{"formula": "the gas-phase dissociative electron attachment e⁻ + ZrCl4(NHMe2) → ZrCl3(NHMe2)⁻ + Cl", "xc": "PBE0-D3(BJ)//ωB97X-D3(BJ)", "remark": "not checked against measurements; a ground state's spin is unsure", "thermochemical threshold Eth(0 K) [eV]": 4.01}
{"formula": "the gas-phase ion-pair formation e⁻ + Ge2 → Ge⁺ + Ge⁻ + e⁻", "case": "parent molecule: digermanium", "xc": "PBE0-D3(BJ)//ωB97X-D3(BJ)", "remark": "not checked against measurements", "thermochemical threshold Eth(0 K) [eV]": 9.35}
{"formula": "gas-phase dissociative ionization e⁻ + GeCl2(NCMe) → GeCl2⁺ + MeCN + 2 e⁻", "case": "NCMe: acetonitrile", "xc": "r²SCAN-D4//ωB97X-D3(BJ)", "remark": "not checked against measurements", "thermochemical threshold Eth(0 K) [eV]": 10.48}
{"formula": "gas-phase ion-pair formation e⁻ + c-C4F7 → c-C4F6⁺ + F⁻ + e⁻", "case": "parent molecule: heptafluorocyclobutyl radical", "xc": "B2GP-PLYP-D3(BJ)//ωB97X-D3(BJ)", "remark": "not checked against measurements", "thermochemical threshold Eth(0 K) [eV]": 9.90}
{"formula": "AlFCl⁺ formation from gas-phase AlFCl2 (e⁻ + AlFCl2 → AlFCl⁺ + Cl + 2e⁻)", "xc": "B2GP-PLYP-D3(BJ)//ωB97X-D3(BJ)", "remark": "not checked against measurements", "thermochemical threshold Eth(0 K) [eV]": 13.10}
{"formula": "gas-phase dissociative ionization e⁻ + SnMe2(SiH3) → SnMe2 + SiH3⁺ + 2 e⁻", "xc": "ωB97M-V//ωB97X-D3(BJ)", "remark": "not checked against measurements", "thermochemical threshold Eth(0 K) [eV]": 9.62}
{"formula": "gas-phase dissociative ionization e⁻ + SiMe(CF3) → SiMe⁺ + CF3 + 2 e⁻", "xc": "r²SCAN-D4//ωB97X-D3(BJ)", "remark": "not checked against measurements", "thermochemical threshold Eth(0 K) [eV]": 10.05}
{"formula": "the gas-phase dissociative ionization e⁻ + SiMe3(OtBu) → SiMe2(OtBu)⁺ + CH3 + 2 e⁻", "xc": "ωB97M-V//ωB97X-D3(BJ)", "remark": "not checked against measurements", "thermochemical threshold Eth(0 K) [eV]": 9.64}
{"formula": "gas-phase dissociative electron attachment e⁻ + BMeCl2 → BMeCl⁻ + Cl", "xc": "ωB97M-V//ωB97X-D3(BJ)", "remark": "not checked against measurements", "thermochemical threshold Eth(0 K) [eV]": 4.61}
{"formula": "gas-phase dissociative ionization e⁻ + TaF5(NMe3) → TaF4(NMe3)⁺ + F + 2 e⁻", "xc": "B2GP-PLYP-D3(BJ)//ωB97X-D3(BJ)", "remark": "not checked against measurements", "thermochemical threshold Eth(0 K) [eV]": 12.34}
{"formula": "gas-phase reaction e + MoO2Cl(NH2) → MoOCl(NH2) + O⁺ + 2e", "xc": "ωB97M-V//ωB97X-D3(BJ)", "remark": "not checked against measurements; a ground state's spin is unsure", "thermochemical threshold Eth(0 K) [eV]": 19.96}
{"formula": "dissociative attachment of a free electron to an isolated SbH molecule to form Sb⁻ and H", "xc": "B2GP-PLYP-D3(BJ)//ωB97X-D3(BJ)", "remark": "not checked against measurements", "thermochemical threshold Eth(0 K) [eV]": 1.44}
{"formula": "gas-phase dissociative electron attachment e⁻ + ZrMeCl2 → ZrMeCl + Cl⁻", "xc": "PBE0-D3(BJ)//ωB97X-D3(BJ)", "remark": "not checked against measurements; a ground state's spin is unsure", "thermochemical threshold Eth(0 K) [eV]": 1.79}
{"formula": "the gas-phase dissociative electron attachment e⁻ + SiF(NH2) → Si(NH2)⁻ + F", "xc": "r²SCAN-D4//ωB97X-D3(BJ)", "remark": "not checked against measurements; a ground state's spin is unsure", "thermochemical threshold Eth(0 K) [eV]": 6.05}
{"formula": "gas-phase dipolar dissociation e⁻ + SiCl2(C2H4) → SiCl2⁻ + C2H4⁺ + e⁻", "xc": "r²SCAN-D4//ωB97X-D3(BJ)", "remark": "not checked against measurements", "thermochemical threshold Eth(0 K) [eV]": 9.99}
{"formula": "the gas-phase dissociative ionization e⁻ + AlHMe2 → AlMe2⁺ + H + 2 e⁻", "xc": "ωB97M-V//ωB97X-D3(BJ)", "remark": "not checked against measurements", "thermochemical threshold Eth(0 K) [eV]": 9.69}
{"formula": "the gas-phase dissociative electron attachment e⁻ + MoO2I2 → MoOI2⁻ + O", "xc": "r²SCAN-D4//ωB97X-D3(BJ)", "remark": "not checked against measurements", "thermochemical threshold Eth(0 K) [eV]": 4.24}
{"formula": "gas-phase dipolar dissociation e⁻ + MnBr(CO)3 → MnBr(CO)2⁻ + CO⁺ + e⁻", "xc": "PBE0-D3(BJ)//ωB97X-D3(BJ)", "remark": "not checked against measurements; the double hybrid and the other functionals disagree; a ground state's spin is unsure", "thermochemical threshold Eth(0 K) [eV]": 12.92}
{"formula": "the gas-phase dissociative electron attachment e⁻ + TeCl(NEtMe) → Te(NEtMe) + Cl⁻", "xc": "CCSD(T)//ωB97X-D3(BJ)", "remark": "not checked against measurements", "thermochemical threshold Eth(0 K) [eV]": -0.79}
{"formula": "gas-phase dissociative ionization e⁻ + InMe2(CF3) → InMe2 + CF3⁺ + 2 e⁻", "xc": "r²SCAN-D4//ωB97X-D3(BJ)", "remark": "not checked against measurements", "thermochemical threshold Eth(0 K) [eV]": 11.66}
{"formula": "the gas-phase ion-pair formation e⁻ + PMe2(SMe) → PMe2⁺ + SMe⁻ + e⁻", "xc": "PBE0-D3(BJ)//ωB97X-D3(BJ)", "remark": "not checked against measurements", "thermochemical threshold Eth(0 K) [eV]": 9.08}
{"formula": "ion-pair process e⁻ + ZnCl(NC4H8)(g) → ZnCl⁻(g) + NC4H8⁺(g, rearranged) + e⁻", "case": "ligand: pyrrolidino", "xc": "ωB97M-V//ωB97X-D3(BJ)", "remark": "not checked against measurements", "thermochemical threshold Eth(0 K) [eV]": 5.82}
{"formula": "gas-phase dissociative ionization e⁻ + CoCl2(py) → CoCl(py)⁺ + Cl + 2 e⁻", "case": "py: pyridine", "xc": "ωB97M-V//ωB97X-D3(BJ)", "remark": "not checked against measurements", "thermochemical threshold Eth(0 K) [eV]": 10.67}
{"formula": "gas-phase dissociative ionization e⁻ + SeH(tBu) → SeH⁺ + tBu + 2 e⁻", "xc": "r²SCAN-D4//ωB97X-D3(BJ)", "remark": "not checked against measurements", "thermochemical threshold Eth(0 K) [eV]": 12.11}
{"formula": "the gas-phase ion-pair formation e⁻ + AlCl(OMe) → AlCl⁻ + OCH3⁺ (rearranged) + e⁻", "xc": "PBE0-D3(BJ)//ωB97X-D3(BJ)", "remark": "not checked against measurements", "thermochemical threshold Eth(0 K) [eV]": 9.84}
{"formula": "MoO2⁺ formation from gas-phase MoO2Cl (e⁻ + MoO2Cl → MoO2⁺ + Cl + 2e⁻)", "xc": "PBE0-D3(BJ)//ωB97X-D3(BJ)", "remark": "not checked against measurements", "thermochemical threshold Eth(0 K) [eV]": 13.21}
{"formula": "gas-phase ion-pair formation e⁻ + LaMeCl2 → LaMeCl⁺ + Cl⁻ + e⁻", "xc": "B2GP-PLYP-D3(BJ)//ωB97X-D3(BJ)", "remark": "not checked against measurements", "thermochemical threshold Eth(0 K) [eV]": 7.35}
{"formula": "the gas-phase dissociative electron attachment e⁻ + HfPh(OMe)3 → HfPh(OMe)2⁻ + OCH3", "xc": "r²SCAN-D4//ωB97X-D3(BJ)", "remark": "not checked against measurements", "thermochemical threshold Eth(0 K) [eV]": 4.82}
{"formula": "gas-phase dissociative electron attachment e⁻ + As(NMe2)3 → As(NMe2)2⁻ + NMe2", "xc": "PBE0-D3(BJ)//ωB97X-D3(BJ)", "remark": "not checked against measurements", "thermochemical threshold Eth(0 K) [eV]": 1.53}
{"formula": "the gas-phase dissociative ionization e⁻ + Si(iPr)Cl2 → Si(iPr)Cl⁺ + Cl + 2 e⁻", "xc": "ωB97M-V//ωB97X-D3(BJ)", "remark": "not checked against measurements", "thermochemical threshold Eth(0 K) [eV]": 11.48}
{"formula": "gas-phase dissociative ionization e⁻ + Si(NH2)(OMe)3 → Si(NH2)(OMe)2⁺ + OCH3 + 2 e⁻", "xc": "ωB97M-V//ωB97X-D3(BJ)", "remark": "not checked against measurements", "thermochemical threshold Eth(0 K) [eV]": 11.01}
{"formula": "dissociative electron attachment to gas-phase SiClI3 yielding Cl⁻ and SiI3", "xc": "ωB97M-V//ωB97X-D3(BJ)", "remark": "not checked against measurements", "thermochemical threshold Eth(0 K) [eV]": 0.77}